Computed values

Task: estimate the r²SCAN+rVV10 result for benzaldehyde adsorbed on bare Ru(0001) (undissociated, 0.99 molecules/nm²).
Answer: sum of the net atomic Bader charges over the adsorbate -0.91 e and work function shift upon adsorption -0.93 eV